Computed values

anatase TiO2 (I41/amd) | LDA | lowest ω_opt(Γ) (< 0 if imaginary): 151.4 cm-1